At the DFT-r2SCAN level, Ag₂NY₆ in P2₁/c, No. 14 shows a net magnetization of 0.00 Bohr magnetons per atom.

According to DFT-r2SCAN, Mg₄MnN₈Nb₃ in R-3m, No. 166 has a net magnetization of 0.26 Bohr magnetons per atom.

According to DFT-r2SCAN, Fe₃IrPt₆ in P2₁/m, No. 11 has a net magnetization of 1.30 Bohr magnetons per atom.

According to DFT-r2SCAN, AsC₂InMn₄ in P-6m2, No. 187 has a net magnetization of 0.00 Bohr magnetons per atom.